First-principles data

* niobium molybdenum oxide (Nb$_{3}$MoO$_{8}$) (C222): PBE electronic DOS in a window of about ±0.4 eV centered on the Fermi energy 0.171 states/eV per atom
* barium iridium manganese oxide (Ba$_{3}$IrMn$_{2}$O$_{9}$) (R3m), (0001) in-plane biaxial strain of -1.5%: RPBE (remark: doubtful) electronic DOS in a window of about ±0.4 eV centered on the Fermi energy 0.308 states/eV per atom, spin polarization near E$_{F}$ -37.63 %
* MoN$_{6}$Nb$_{2}$Ta$_{2}$V (P$\bar{6}$): r2SCAN+rVV10 electronic DOS in a window of about ±0.4 eV centered on the Fermi energy 0.332 states/eV per atom
* In2B5AlN8 (P3m1): PBE electronic DOS in a window of about ±0.4 eV centered on the Fermi energy 0.060 states/eV per atom
* S$_{3}$TeTi$_{2}$ (P3m1): LDA (remark: doubtful) electronic DOS in a window of about ±0.4 eV centered on the Fermi energy 0.661 states/eV per atom
* intermetallic FeCo$_{6}$Ni$_{5}$ (P3m1): LDA electronic DOS in a window of about ±0.4 eV centered on the Fermi energy 1.156 states/eV per atom, spin polarization near E$_{F}$ -51.69 %, largest atomic spin magnetic moment 2.426 μ_B
* chromium manganese sulfide (CrMn$_{2}$S$_{3}$) (C2/m): r2SCAN electronic DOS in a window of about ±0.4 eV centered on the Fermi energy 0.329 states/eV per atom, spin polarization near E$_{F}$ -62.92 %, largest atomic spin magnetic moment 3.631 μ_B
* Ge$_{3}$Si$_{5}$Ti$_{8}$ (Pm): PBEsol electronic DOS in a window of about ±0.4 eV centered on the Fermi energy 0.581 states/eV per atom
* CeC$_{3}$O$_{6}$H$_{3}$ (R3m), (0001) biaxial strain, ε$_{∥}$ = +2%, ε$_{⊥}$ = 0: r2SCAN electronic DOS in a window of about ±0.4 eV centered on the Fermi energy 0.220 states/eV per atom, spin polarization near E$_{F}$ 100 %, largest atomic spin magnetic moment 0.969 μ_B
* V2WMoSe8 (P-6m2): LDA+U electronic DOS in a window of about ±0.4 eV centered on the Fermi energy 0.163 states/eV per atom, spin polarization near E$_{F}$ 36.24 %, largest atomic spin magnetic moment 1.292 μ_B
* TeSe (P4/mmm): r2SCAN electronic DOS in a window of about ±0.4 eV centered on the Fermi energy 0.581 states/eV per atom
* lanthanum aluminum boride (LaAl$_{2}$B) (P6$_{2}$22), +1% [11$\bar{2}$0] uniaxial strain: PBE electronic DOS in a window of about ±0.4 eV centered on the Fermi energy 0.484 states/eV per atom, total energy per atom referenced to zero strain 0.573 meV per atom, σ$_{uniaxial}$ (tensile > 0) 1.060 GPa
* Mo3VS4Se4 (P3m1), +0.5% biaxial strain in the (0001) plane: PBE+D3(BJ) electronic DOS in a window of about ±0.4 eV centered on the Fermi energy 0.144 states/eV per atom, spin polarization near E$_{F}$ -20.41 %, largest atomic spin magnetic moment 0.778 μ_B, total energy per atom referenced to zero strain 0.643 meV per atom, average in-plane stress (tensile positive) 1.167 GPa
* Ni9Al2Ge (P4/mmm): PBE (remark: doubtful) electronic DOS in a window of about ±0.4 eV centered on the Fermi energy 0.806 states/eV per atom
* tantalum titanium silicide (TaTi$_{7}$Si$_{8}$) (Pmmm): vdW-DF2 electronic DOS in a window of about ±0.4 eV centered on the Fermi energy 0.666 states/eV per atom
* niobium tungsten molybdenum sulfide (NbWMo$_{2}$S$_{8}$) (P3m1): optB88-vdW (remark: doubtful) electronic DOS in a window of about ±0.4 eV centered on the Fermi energy 0.189 states/eV per atom